Simulation summary

crystal; symmetry; functional; states at the Fermi level [per eV per atom]
ScZr₂TiCo₂; #72; r²SCAN; 0.92
CuZnIrO₄; #74; r²SCAN+U; 0.093
YBC; #12; r²SCAN; 0.21
Ca2Pd6Sb; C2/m; r²SCAN; 0.45
La4ScZn; P4/mmm; r²SCAN; 1.03
LaCoGe₂; #65; r²SCAN; 0.38
La₂NiTiS₅; #36; r²SCAN; 0.036
Ni₂RhZn₃; #65; r²SCAN; 0.26
Ca₈Pt₂Ga; #12; r²SCAN; 0.61
Fr₃P; #194; r²SCAN+rVV10; 0.15
BaRuGa₃; #221; r²SCAN; 0.56
Sr₂Mg₁₆Al; #160; r²SCAN; 0.44